DFT results

Within BLYP+D3(BJ), a (110)-oriented surface of cubic CdSe [#216] (8.6 Å thick film) is found to have an ionization potential (IP) of 5.5 eV. In experiments on CdSe (phase not stated), the ionisation energy is 6.62 eV (single crystal, (110) face, 1x1 surface).
A (110)-oriented surface of ScAlN2 [#123] (10.7 Å thick film) was studied in DFT-r2SCAN, where its ionization potential (IP) equals 3.7 eV.
The (110) surface of 3C-SiC [F-43m] (15.4 Å film, hydrogen-capped) was studied in HSE06@PBE, where its ionization potential (IP) equals 5.6 eV.
Within PBE+D3, a (11-20)-oriented surface of ZnHgSTe [#160] (8.6 Å thick film) is found to have an ionization potential (IP) of 5.4 eV.
A (010)-oriented surface of Ge2BiSbTe5 [#8] (12.1 Å thick film) was studied in DFT-PBE, where its ionization potential (IP) equals 4.3 eV.
Within HSE06@PBE, a (0001)-oriented surface of alpha-quartz GeO2 (7.6 Å thick film) is found to have an ionization potential (IP) of 9.6 eV.
A (11-20)-oriented surface of CuPt-ordered GaAlAs2 (6.0 Å thick film) was studied in DFT-PBEsol, where its ionization potential (IP) equals 5.2 eV.
Within DFT-PBEsol, a (110)-oriented surface of MgZnO2 [#123] (6.4 Å thick film) is found to have an ionization potential (IP) of 4.5 eV.
A (11-20)-oriented surface of wurtzite InN (3.6 Å thick film) was studied in DFT-PBE, where its ionization potential (IP) equals 5.4 eV.
The (11-20) surface of In2S3 [R-3] (12.9 Å film) was studied in DFT-r2SCAN, where its ionization potential (IP) equals 6.9 eV.
An ultrathin sheet of In4Se3S [#12] (2 ML) was studied in r2SCAN+D3(BJ), where its ionization potential (IP) equals 6.0 eV.
Within DFT-PBE, a (001)-oriented surface of ScNbO4 [#88] (8.0 Å thick film) is found to have an ionization potential (IP) of 7.6 eV.
The (11-20) surface of BeCdSSe [R3m] (5.8 Å film) was studied in TPSS, where its ionization potential (IP) equals 6.0 eV.
Within PBE+D3(BJ), a (110)-oriented surface of Na2BrCl [#123] (8.7 Å thick film) is found to have an ionization potential (IP) of 6.5 eV.
A sheet of ZrTiN2Cl2 [P2/m] (1 layer) was studied in PBE+D3(BJ), where its ionization potential (IP) equals 6.7 eV.
A (10-10)-oriented surface of Al6As5P [#157] (6.0 Å thick film) was studied in DFT-PBE, where its ionization potential (IP) equals 5.5 eV.
A sheet of GaS [R-3m] (1 layer) was studied in r2SCAN+D3(BJ), where its ionization potential (IP) equals 6.5 eV. Experimentally, GaS (P63/mmc) has an ionisation energy of 6.5 eV.
Within SCAN, a (11-20)-oriented surface of CsKBr2 [#166] (9.9 Å thick film) is found to have an ionization potential (IP) of 5.7 eV.
Within DFT-PBE, the (001) surface of CsReN2F2 [C2/c] (6.1 Å film) is found to have an ionization potential (IP) of 5.4 eV.
A sheet of alpha-SnO [P4/nmm] (4 layers) was studied in BLYP, where its ionization potential (IP) equals 4.0 eV. Measurements on SnO (P4/nmm) find an ionisation energy of 4.65 eV (film, p-type, measured in air, photoelectron spectroscopy in air).
Within DFT-PBE, a (010)-oriented surface of LiAg3Br4 [#12] (8.2 Å thick film) is found to have an ionization potential (IP) of 6.0 eV.
A (11-20)-oriented surface of Mg3SSeTe [#156] (4.2 Å thick film) was studied in HSE06@PBE, where its ionization potential (IP) equals 6.7 eV.
A (100)-oriented surface of GeSc2SeTe3 [#44] (8.6 Å thick film) was studied in DFT (LDA), where its ionization potential (IP) equals 4.8 eV.
Within DFT-PBEsol, the (010) surface of Sc3Al2N5 [Immm] (6.6 Å film) is found to have an ionization potential (IP) of 3.9 eV.
A (001)-oriented surface of B1 RbCl (6.5 Å thick film) was studied in DFT-HSE06, where its ionization potential (IP) equals 6.9 eV.
A (0001)-oriented surface of β-Ge3N4 [#176] (6.2 Å thick film) was studied in DFT-PBEsol, where its ionization potential (IP) equals 6.3 eV.
Within DFT-PBE, a (11-20)-oriented surface of ScInN2 [#166] (9.8 Å thick film) is found to have an ionization potential (IP) of 4.2 eV.
Within DFT-PBE, a (001)-oriented surface of MgO [#225] (17.0 Å thick film) is found to have an ionization potential (IP) of 5.2 eV. Measurements on MgO (Fm-3m) find an ionisation energy of 6.7 eV (MIES).
A (110)-oriented surface of cubic LaH3 (7.8 Å thick film) was studied in DFT-PBE, where its ionization potential (IP) equals 2.7 eV.
Within DFT-PBE, a (001)-oriented surface of HAlO2 [#205] (7.1 Å thick film) is found to have an ionization potential (IP) of 6.9 eV.
Within DFT-HSE06, a sheet of ZrSSe [P3m1] (1 layer) (remark: doubtful) is found to have an ionization potential (IP) of 6.2 eV.
The (11-20) surface of LaTiTaO6 [P312] (10.5 Å film) was studied in optB86b-vdW, where its ionization potential (IP) equals 6.9 eV.